{"formula": "Al2Zr2O7", "sg": "C2/m, No. 12", "xc": "r²SCAN", "lattice constant a [Å]": 7.569, "lattice constant b [Å]": 7.300, "lattice constant c [Å]": 5.233, "density [g/cm³]": 4.197, "mean distance to the nearest neighbour [Å]": 1.809, "β of the conventional cell [°]": 107.5}
{"formula": "GeSi7C8", "sg": "Pm, No. 6", "case": "cell parameters taken from SnSi7C8", "xc": "GFN1-xTB (tight binding)", "mean electron mass [m_e]": 0.55}
{"formula": "Zn2GeSiN4", "sg": "Pc, No. 7", "case": "under biaxial strain of +3% in the (010) plane", "xc": "PET-MAD-S 1.6 (machine-learned potential)", "energy relative to the unstrained cell [meV/atom]": 23.04, "mean in-plane stress, positive in tension [GPa]": 11.06}
{"formula": "MoCoAl2", "sg": "P4/mmm, No. 123", "xc": "PBEsol", "remark": "doubtful: the average over energy may be far from the value at the Fermi level itself, and can even change the other way", "density of states within about 0.2 eV of the Fermi level [states/eV per atom]": 0.622}
{"formula": "RuCoNi2Al4", "sg": "R-3m, No. 166", "case": "under biaxial strain of -0.8% in the (0001) plane", "xc": "PBE", "lattice constant a [Å]": 4.088, "lattice constant c [Å]": 20.35, "density [g/cm³]": 6.518, "mean distance to the nearest neighbour [Å]": 2.497, "shortest distance from Ru to its first shell of neighbours [Å]": 2.526, "longest distance from Ru to its first shell of neighbours [Å]": 2.581}
{"formula": "Nb2Mo2Se5Te3", "sg": "Pm, No. 6", "xc": "PBE+D3(BJ)", "volume [Å³/atom]": 22.1}
{"formula": "BAlNP", "sg": "R3m, No. 160", "case": "under biaxial strain of -1% in the (0001) plane", "xc": "PBEsol", "calculated smallest direct gap [eV]": 1.548}
{"formula": "CdZn2Se3", "sg": "P3m1, No. 156", "case": "uniaxial [11-20] strain of +0.5%", "xc": "r²SCAN", "volume [Å³/atom]": 24.7}
{"formula": "In2SeS", "sg": "P-3m1", "xc": "LDA (VWN)", "calculated band gap [eV]": 0.33}
{"formula": "B2 TiRu", "sg": "Pm-3m", "xc": "SevenNet-l3i5 (machine-learned potential)", "remark": "without LO-TO splitting", "top optical phonon [cm-1]": 153}
{"formula": "Na3In3P2", "sg": "Pmmm, No. 47", "xc": "PBEsol", "calculated band gap [eV]": 0.00}
{"formula": "Ta2Nb3N5", "sg": "C2/m", "case": "at 8 GPa", "xc": "r2SCAN+rVV10", "density of states within about 0.2 eV of the Fermi level [states/eV per atom]": 0.369}